DFT results

Ta2Y5O12 (C2/m)
functional: DFT-r2SCAN
Y 4d orbital occupancy per atom: 1.1
occupied Y 4d band centre relative to EF: -5.49 eV
Ta 5d orbital occupancy per atom: 2.5
occupied Ta 5d band centre relative to EF: -6.57 eV
O 2p orbital occupancy per atom: 4.9
occupied O 2p band centre relative to EF: -5.27 eV

Zr3Ru4In (R-3m)
functional: DFT-r2SCAN
Zr 4d orbital occupancy per atom: 2.9
occupied Zr 4d band centre relative to EF: -2.48 eV
Ru 4d orbital occupancy per atom: 7.4
occupied Ru 4d band centre relative to EF: -2.12 eV
In 5s orbital occupancy per atom: 1.1
occupied In 5s band centre relative to EF: -6.39 eV

MgPbRb2Br6 (P2_1/c)
functional: r²SCAN+rVV10
Rb 4p orbital occupancy per atom: 6.0
centroid of the occupied Rb 4p PDOS (E_VBM = 0): -9.23 eV
Pb 6s orbital occupancy per atom: 2.0
centroid of the occupied Pb 6s PDOS (E_VBM = 0): -6.22 eV
Pb 6p orbital occupancy per atom: 1.4
Br 4p orbital occupancy per atom: 5.6

Ga4Zn4Y3 (Immm)
functional: DFT-r2SCAN
Y 4d orbital occupancy per atom: 2.2
occupied Y 4d band centre relative to EF: -2.09 eV
Zn 3d orbital occupancy per atom: 9.9
occupied Zn 3d band centre relative to EF: -7.53 eV
Ga 4s orbital occupancy per atom: 1.3
occupied Ga 4s band centre relative to EF: -6.82 eV

InCaAs (P4/nmm)
functional: r²SCAN+rVV10
In 5s orbital occupancy per atom: 1.2
occupied In 5s band centre relative to EF: -5.02 eV
In 5p orbital occupancy per atom: 1.9
As 4s orbital occupancy per atom: 1.7
occupied As 4s band centre relative to EF: -9.90 eV
As 4p orbital occupancy per atom: 4.5

CrBaCl4 (C2/m)
functional: r²SCAN+U+rVV10
Ba 5p orbital occupancy per atom: 6.0
centroid of the occupied Ba 5p PDOS (E_VBM = 0): -11.59 eV
Cr 3d orbital occupancy per atom: 4.6
centroid of the occupied Cr 3d PDOS (E_VBM = 0): -0.98 eV
Cl 3p orbital occupancy per atom: 5.7
centroid of the occupied Cl 3p PDOS (E_VBM = 0): -2.52 eV

NbCu2Ge (P4/mmm)
functional: DFT-r2SCAN
Cu 3d orbital occupancy per atom: 9.7
occupied Cu 3d band centre relative to EF: -3.17 eV
Nb 4d orbital occupancy per atom: 4.6
occupied Nb 4d band centre relative to EF: -2.67 eV
Ge 4s orbital occupancy per atom: 1.4
occupied Ge 4s band centre relative to EF: -9.49 eV

AgAsS2 (P2_1/c)
functional: r²SCAN+rVV10
Ag 4d orbital occupancy per atom: 9.8
centroid of the occupied Ag 4d PDOS (E_VBM = 0): -3.69 eV
As 4s orbital occupancy per atom: 1.8
centroid of the occupied As 4s PDOS (E_VBM = 0): -10.89 eV
As 4p orbital occupancy per atom: 2.8
S 3p orbital occupancy per atom: 4.5

K3MoP2O8 (P-3m1)
functional: r²SCAN+U
O 2p orbital occupancy per atom: 5.1
centroid of the occupied O 2p PDOS (E_VBM = 0): -3.79 eV

1T-CrTe2 (P-3m1)
functional: r²SCAN+rVV10
Cr 3d orbital occupancy per atom: 5.0
occupied Cr 3d band centre relative to EF: -1.80 eV
Te 5s orbital occupancy per atom: 1.8
occupied Te 5s band centre relative to EF: -10.86 eV
Te 5p orbital occupancy per atom: 4.3
occupied Te 5p band centre relative to EF: -2.46 eV

Co2RbF6 (C2/m)
functional: r²SCAN+U
Rb 4p orbital occupancy per atom: 6.0
centroid of the occupied Rb 4p PDOS (E_VBM = 0): -8.63 eV
Co 3d orbital occupancy per atom: 6.9
centroid of the occupied Co 3d PDOS (E_VBM = 0): -4.16 eV
F 2p orbital occupancy per atom: 5.7
centroid of the occupied F 2p PDOS (E_VBM = 0): -3.93 eV

C16H13N3O (Pc)
functional: r²SCAN+rVV10
C 2p orbital occupancy per atom: 2.8
centroid of the occupied C 2p PDOS (E_VBM = 0): -4.96 eV
H 1s orbital occupancy per atom: 0.7
centroid of the occupied H 1s PDOS (E_VBM = 0): -6.16 eV
O 2p orbital occupancy per atom: 4.7
centroid of the occupied O 2p PDOS (E_VBM = 0): -3.45 eV

Al6AuPdBa2 (R-3m)
functional: DFT-r2SCAN
Al 3p orbital occupancy per atom: 2.4
occupied Al 3p band centre relative to EF: -3.19 eV

HgCs2O2 (I4/mmm)
functional: r²SCAN+rVV10
Cs 5p orbital occupancy per atom: 5.9
centroid of the occupied Cs 5p PDOS (E_VBM = 0): -7.73 eV
Hg 5d orbital occupancy per atom: 9.6
centroid of the occupied Hg 5d PDOS (E_VBM = 0): -6.51 eV
O 2p orbital occupancy per atom: 5.2
centroid of the occupied O 2p PDOS (E_VBM = 0): -1.34 eV

CdAgO2 (C2/m)
functional: DFT-r2SCAN
Ag 4d orbital occupancy per atom: 9.4
centroid of the occupied Ag 4d PDOS (E_VBM = 0): -3.88 eV
Cd 4d orbital occupancy per atom: 9.9
centroid of the occupied Cd 4d PDOS (E_VBM = 0): -7.88 eV
O 2p orbital occupancy per atom: 5.1
centroid of the occupied O 2p PDOS (E_VBM = 0): -3.54 eV

AcCuCl4 (I41/a)
functional: r²SCAN+rVV10
Cu 3d orbital occupancy per atom: 9.8
centroid of the occupied Cu 3d PDOS (E_VBM = 0): -0.47 eV
Ac 6d orbital occupancy per atom: 1.5
Ac 5f orbital occupancy per atom: 0.4
centroid of the occupied Ac 5f PDOS (E_VBM = 0): -3.96 eV
Cl 3p orbital occupancy per atom: 5.4

In3Au2PdSc3 (P-62m)
functional: DFT-r2SCAN
In 5s orbital occupancy per atom: 1.2
occupied In 5s band centre relative to EF: -6.13 eV
In 5p orbital occupancy per atom: 2.5
occupied In 5p band centre relative to EF: -2.81 eV

Co2Sc3Ge7 (Cmmm)
functional: DFT-r2SCAN
Sc 3d orbital occupancy per atom: 1.9
occupied Sc 3d band centre relative to EF: -2.27 eV
Co 3d orbital occupancy per atom: 8.1
occupied Co 3d band centre relative to EF: -2.14 eV
Ge 4s orbital occupancy per atom: 1.4
occupied Ge 4s band centre relative to EF: -8.95 eV

Ca2YW2O12As (I4_1/a)
functional: DFT-r2SCAN
As 4p orbital occupancy per atom: 1.2
centroid of the occupied As 4p PDOS (E_VBM = 0): -4.50 eV
O 2p orbital occupancy per atom: 4.9
centroid of the occupied O 2p PDOS (E_VBM = 0): -2.12 eV

Pt3Pd2Ni3 (Pmmm)
functional: DFT-r2SCAN
Ni 3d orbital occupancy per atom: 8.7
occupied Ni 3d band centre relative to EF: -2.04 eV
Pd 4d orbital occupancy per atom: 9.3
occupied Pd 4d band centre relative to EF: -3.30 eV
Pt 5d orbital occupancy per atom: 9.0
occupied Pt 5d band centre relative to EF: -3.47 eV

TlHgKTe (F-43m)
functional: r²SCAN+rVV10
Tl 6p orbital occupancy per atom: 1.4
Te 5s orbital occupancy per atom: 1.8
centroid of the occupied Te 5s PDOS (E_VBM = 0): -9.87 eV
Te 5p orbital occupancy per atom: 4.7
centroid of the occupied Te 5p PDOS (E_VBM = 0): -1.14 eV

RuMnNbTa (P4mm)
functional: DFT-r2SCAN
Ru 4d orbital occupancy per atom: 7.3
occupied Ru 4d band centre relative to EF: -3.59 eV

TiNb5Ru10B4 (P4/m)
functional: DFT-r2SCAN
B 2p orbital occupancy per atom: 2.4
occupied B 2p band centre relative to EF: -4.60 eV

BaSrHfZrO6 (F-43m)
functional: DFT-r2SCAN
O 2p orbital occupancy per atom: 5.1
centroid of the occupied O 2p PDOS (E_VBM = 0): -1.77 eV

Zr2NbSn (P4/mmm)
functional: DFT-r2SCAN
Zr 4d orbital occupancy per atom: 3.1
occupied Zr 4d band centre relative to EF: -1.57 eV
Nb 4d orbital occupancy per atom: 4.4
occupied Nb 4d band centre relative to EF: -1.18 eV
Sn 5s orbital occupancy per atom: 1.3
occupied Sn 5s band centre relative to EF: -8.04 eV

TaHf3Sc2N6 (C2/m)
functional: DFT-r2SCAN
Sc 3d orbital occupancy per atom: 1.6
occupied Sc 3d band centre relative to EF: -4.40 eV
Hf 5d orbital occupancy per atom: 2.3
occupied Hf 5d band centre relative to EF: -4.92 eV
Ta 5d orbital occupancy per atom: 3.3
occupied Ta 5d band centre relative to EF: -4.02 eV

Sc12Ni5In (Immm)
functional: DFT-r2SCAN
In 5p orbital occupancy per atom: 3.1
occupied In 5p band centre relative to EF: -1.84 eV

PtAm (Cmcm)
functional: DFT-r2SCAN
Am 6d orbital occupancy per atom: 1.9
occupied Am 6d band centre relative to EF: -2.91 eV
Am 5f orbital occupancy per atom: 6.6
occupied Am 5f band centre relative to EF: -0.49 eV
Pt 5d orbital occupancy per atom: 8.9
occupied Pt 5d band centre relative to EF: -3.19 eV

Ga3PdLaGe (I4mm)
functional: DFT-r2SCAN
Ga 4s orbital occupancy per atom: 1.1
occupied Ga 4s band centre relative to EF: -6.21 eV
Ga 4p orbital occupancy per atom: 1.9
occupied Ga 4p band centre relative to EF: -3.36 eV
Ge 4s orbital occupancy per atom: 1.3
occupied Ge 4s band centre relative to EF: -8.40 eV

Sn2ZnNi8 (Immm)
functional: DFT-r2SCAN
Sn 5p orbital occupancy per atom: 3.0
occupied Sn 5p band centre relative to EF: -4.12 eV

GaSc4SiN2 (P-6m2)
functional: DFT-r2SCAN
Si 3p orbital occupancy per atom: 3.0
occupied Si 3p band centre relative to EF: -2.51 eV
N 2p orbital occupancy per atom: 4.2
occupied N 2p band centre relative to EF: -4.09 eV

CeIn3Br6 (P21/c)
functional: r²SCAN+U
Ce 5d orbital occupancy per atom: 1.6
Ce 4f orbital occupancy per atom: 1.2
centroid of the occupied Ce 4f PDOS (E_VBM = 0): -0.11 eV
In 5s orbital occupancy per atom: 1.9
centroid of the occupied In 5s PDOS (E_VBM = 0): -2.47 eV
In 5p orbital occupancy per atom: 0.8